Simulation summary

Rh8Co (I4/mmm) by HSE (remark: not the ground state) => electronic DOS in a window of about ±0.2 eV centered on the Fermi energy 0.778 states/eV per atom, electron spin polarization in an energy window around E_F -6.76 %, largest atomic spin magnetic moment 2.411 μB
ScIrGa (Pnma), (001) surface, 15.0 Å film by r²SCAN => electronic DOS in a window of about ±0.2 eV centered on the Fermi energy 0.553 states/eV per atom
FeIrGa (P-62m), (10-10) surface, 16.4 Å film by optPBE-vdW => electronic DOS in a window of about ±0.2 eV centered on the Fermi energy 0.782 states/eV per atom, electron spin polarization in an energy window around E_F -24.63 %, largest atomic spin magnetic moment 2.719 μB
RuNi4Al5 (C2/m), (110) surface, 7.7 Å film by LDA => electronic DOS in a window of about ±0.2 eV centered on the Fermi energy 0.503 states/eV per atom
NiAgCu5 (I4mm), (100) surface, 5.3 Å film by GGA-PBEsol => electronic DOS in a window of about ±0.2 eV centered on the Fermi energy 0.613 states/eV per atom
AuCrTe2 (R-3m), (10-10) surface, 3.4 Å film by r²SCAN => electronic DOS in a window of about ±0.2 eV centered on the Fermi energy 0.462 states/eV per atom, electron spin polarization in an energy window around E_F 64.28 %, largest atomic spin magnetic moment 3.675 μB
Ti2GeSi3 (Pmm2), (110) surface, 9.0 Å film by r²SCAN (remark: doubtful) => electronic DOS in a window of about ±0.2 eV centered on the Fermi energy 0.582 states/eV per atom
Mn3Co4Ga (100) surface (I4/mmm), 4.0 Å film by r²SCAN => electronic DOS in a window of about ±0.2 eV centered on the Fermi energy 0.732 states/eV per atom, electron spin polarization in an energy window around E_F -43.81 %, largest atomic spin magnetic moment 4.121 μB
Rh5Ni4 (101) surface (I4/mmm), 13.2 Å film by HISS => electronic DOS in a window of about ±0.2 eV centered on the Fermi energy 0.289 states/eV per atom, electron spin polarization in an energy window around E_F -32.54 %, largest atomic spin magnetic moment 1.445 μB
AuAg4, (10-11) film, about 10 Å thick ({733} on the underlying cubic axes) by HSE => electronic DOS in a window of about ±0.2 eV centered on the Fermi energy 0.248 states/eV per atom
Au2Cu2SnBi (100) surface (I4mm), 6.3 Å film by HSE (remark: doubtful) => electronic DOS in a window of about ±0.2 eV centered on the Fermi energy 0.271 states/eV per atom
Ta2MoN3 (P-62m), (10-11) surface, 9.7 Å film by LDA => electronic DOS in a window of about ±0.2 eV centered on the Fermi energy 0.376 states/eV per atom
MgYPdAu (110) surface (F-43m), 11.9 Å film by rMS-RPBEl => electronic DOS in a window of about ±0.2 eV centered on the Fermi energy 0.615 states/eV per atom
MgLaAgIn (110) surface (F-43m), 5.1 Å film by optB86b-vdW => electronic DOS in a window of about ±0.2 eV centered on the Fermi energy 1.092 states/eV per atom
Mg4GaSn5 (P4/mmm), (110) surface, 9.4 Å film by BEEF-vdW (remark: doubtful) => electronic DOS in a window of about ±0.2 eV centered on the Fermi energy 0.340 states/eV per atom
Ca2MgCu4 (I4/mcm), (101) surface, 9.0 Å film by r²SCAN => electronic DOS in a window of about ±0.2 eV centered on the Fermi energy 0.469 states/eV per atom
Ni4CuAl3 (110) surface (P4/mmm), 10.2 Å film by GGA-PBEsol => electronic DOS in a window of about ±0.2 eV centered on the Fermi energy 0.542 states/eV per atom
HfCoSi2 (Cmcm) by TASK => electronic DOS in a window of about ±0.2 eV centered on the Fermi energy 0.362 states/eV per atom
NiCu3Al (11-20) surface (R3m), 9.1 Å film by MS1 => electronic DOS in a window of about ±0.2 eV centered on the Fermi energy 0.431 states/eV per atom, largest atomic spin magnetic moment 1.008 μB
Ti2TaBi (P4/mmm) by SCAN+rVV10 => electronic DOS in a window of about ±0.2 eV centered on the Fermi energy 0.792 states/eV per atom, average Fermi velocity 3.313 10⁵ m/s
Nb2B3 (001) surface (Cmcm), 9.3 Å film by r²SCAN => electronic DOS in a window of about ±0.2 eV centered on the Fermi energy 0.285 states/eV per atom
Fe2Co2Ni (I4mm) by HSE => electronic DOS in a window of about ±0.2 eV centered on the Fermi energy 0.397 states/eV per atom, electron spin polarization in an energy window around E_F -51.32 %, largest atomic spin magnetic moment 3.065 μB
MoRuAl4 (100) surface (Cmmm), 4.5 Å film by r²SCAN => electronic DOS in a window of about ±0.2 eV centered on the Fermi energy 0.799 states/eV per atom
IrCo5 (10-10) surface (P-62m), 11.3 Å film by GGA-PBEsol => electronic DOS in a window of about ±0.2 eV centered on the Fermi energy 1.120 states/eV per atom, electron spin polarization in an energy window around E_F -36.59 %, largest atomic spin magnetic moment 1.956 μB
YZrZn2 (110) surface (P4/mmm), 9.6 Å film by HSE => electronic DOS in a window of about ±0.2 eV centered on the Fermi energy 0.587 states/eV per atom
ZrGa2Al (100) surface (I-4m2), 3.9 Å film by r²SCAN (remark: doubtful) => electronic DOS in a window of about ±0.2 eV centered on the Fermi energy 0.436 states/eV per atom
Sr2SnSb2 (100) surface (P4/mbm), 8.2 Å film by MS-B86bl => electronic DOS in a window of about ±0.2 eV centered on the Fermi energy 0.531 states/eV per atom
NbSn2 (I4/mcm) by r2SCAN+rVV10 => electronic DOS in a window of about ±0.2 eV centered on the Fermi energy 0.577 states/eV per atom
Cu7Zn2, thin (10-10)-oriented layer, about 12 Å thick, with Au for the outermost Cu by rev-vdW-DF2 => electronic DOS in a window of about ±0.2 eV centered on the Fermi energy 0.351 states/eV per atom
Mg3La4Sc, thin (110)-oriented layer, about 11 Å thick by rVV10 => electronic DOS in a window of about ±0.2 eV centered on the Fermi energy 1.371 states/eV per atom
Ga4NP2Sb (P3m1) by GGA-PBEsol => electronic DOS in a window of about ±0.2 eV centered on the Fermi energy 0.141 states/eV per atom
TaNbWMo (110) surface (P4mm), 9.0 Å film by vdW-DF-C09 => electronic DOS in a window of about ±0.2 eV centered on the Fermi energy 0.900 states/eV per atom